Mn2FeGaC (P4/mmm), neutral Fe-on-Ga antisite, 30-atom cell; PBEsol; density of states within about 0.4 eV of the Fermi energy 0.959 states/eV per atom; electron spin polarization in an energy window around EF -20.15 %; total spin moment per cell 25.26 μB; maximum local spin moment 3.186 μB
LaPt3B (P4mm); SevenNet-0 (machine-learned potential); heat of formation -0.89 eV per atom
MgRu2Al3(110) slab (P4/mmm, No. 123), 8.7 Å film; HSE06; calculated band-gap energy 0.00 eV
Ta3Cr5N4 (P4mm, No. 99); LDA (remark: doubtful); density of states within about 0.4 eV of the Fermi energy 0.462 states/eV per atom; electron spin polarization in an energy window around EF 13.74 %; maximum local spin moment 1.672 μB
Mg2FeO4 (I41/amd, No. 141); PBEsol+SOC; density of states within about 0.4 eV of the Fermi energy 0.395 states/eV per atom; maximum local spin moment 3.161 μB; maximum absolute site-resolved orbital moment m_orb 0.003 μB
HfTiSe3Te (Pm), neutral Se vacancy (site 1 of 3), 24-atom cell, from the pure elements; optB88-vdW (remark: doubtful: it includes the strain energy of another functional's geometry); formation energy E_f 3.05 eV
Pd6InSb (P-6m2, No. 187); PBEsol; heat of formation -0.44 eV per atom
Cs2SrMnBr6 (P-3m1, No. 164); HSE06; volume per atom 40.1 Å^3/atom
Co3Si(100) slab (I4/mmm, No. 139), 7.1 Å film; HSE06 (remark: doubtful); WF 4.31 eV
PdCuAl2 (Fm-3m), (110) surface, 8.5 Å film; HSE06 (remark: doubtful); density of states within about 0.2 eV of the Fermi energy 0.334 states/eV per atom
CdHg4ZnS6 (Cm, No. 8); r²SCAN; hole conductivity effective mass (directional harmonic mean) 0.159 mₑ
Cu2FeSnS4 (I-42m); r²SCAN (remark: not the ground state); lattice parameter a 5.446 Å; lattice constant c 10.62 Å [experiment: a = 5.47, c = 10.75 Å (tI16 sphalerite superstructure)]
Zr6PdTe2(10-10) slab (P-62m, No. 189), 6.7 Å film; HSE06; WF 3.71 eV
V3Mo2Rh(110) slab (P4/mmm, No. 123), 6.4 Å film; r²SCAN; mean nearest-neighbour (NN) spacing 2.552 Å; height difference between the highest and lowest nuclei in the film 4.263 Å; shortest nearest-neighbor distance 2.503 Å
In2Al2N3P (Pm, No. 6), neutral aluminum-on-indium antisite defect (Al_In) (next to 2 N and 2 P), under -2.4% of biaxial strain in the (001) plane (on the ordered crystal's own axes), 32-atom cell; PBEsol; mean outward relaxation of the nearest neighbours around the defect -0.206 Å; greatest distance moved by any host atom 0.221 Å
FeTi2Si2(100) slab (P4/mbm, No. 127), 12.0 Å film; r²SCAN (remark: doubtful); density of states within about 0.2 eV of the Fermi energy 0.583 states/eV per atom; electron spin polarization in an energy window around EF -11.97 %; maximum local spin moment 2.653 μB
Ni2Cu3Al3 (P-62m, No. 189); HSE06; density of states within about 0.2 eV of the Fermi energy 0.224 states/eV per atom
Fe2Co3Ni4 (C2/m), (100) surface, 10.0 Å film; HISS (remark: doubtful: the run may have ended in a false, metastable or unconverged electronic or spin state); WF 3.79 eV
Au2AgZn(110) slab (P4/mmm, No. 123), 6.3 Å film; PBEsol; calculated band-gap energy 0.00 eV
Sr10Bi4O3 (I4/mmm), neutral Sr vacancy (site 2 of 4), 34-atom cell, from the pure elements; r2SCAN+D3(BJ)+SOC (remark: doubtful: it includes the strain energy of another functional's geometry); formation energy E_f -0.74 eV
BaMnNiP2 (I-4m2, No. 119), substitutional chromium on the manganese site (Cr_Mn), 1 in 5; HSE06; substitution energy -0.68 eV
TaMo3Se7Te (P3m1, No. 156), neutral tellurium-on-molybdenum antisite defect (Te_Mo) (site 2 of 3), 36-atom cell, from the pure elements; r2SCAN+rVV10; formation energy E_f 4.84 eV
MnAlB (P2/m, No. 10); TM; calculated band-gap energy 0.00 eV
K2N2O5 (P1, No. 1); LDA; calculated maximum gap around the Fermi energy 2.390 eV; calculated HOMO-LUMO energy gap ΔEHL 2.390 eV